[DFT (PBEsol)] CoCu4, (100) film, about 7 Å thick ({211} on the underlying cubic axes), with Al for the outermost Cu: electronic density of states near the Fermi level (within about 0.2 eV) = 0.571 states/eV per atom, spin polarisation near the Fermi level = -31.52 %, largest atomic spin magnetic moment = 1.233 μB